{"formula": "TiN", "sg": "Fm-3m", "case": "B randomly substituted for N, c = 12.0/100 per lattice site, or 24% relative to N sites only", "xc": "GGA-PBEsol", "smallest nearest-neighbour separation between boron atoms [Å]": 2.99, "smallest separation between any boron atom and its nearest nitrogen neighbour [Å]": 2.98, "smallest separation between any boron atom and its nearest titanium neighbour [Å]": 2.12, "smallest nearest-neighbour separation between nitrogen atoms [Å]": 2.94, "smallest separation between any nitrogen atom and its nearest titanium neighbour [Å]": 2.08, "smallest nearest-neighbour separation between titanium atoms [Å]": 2.92}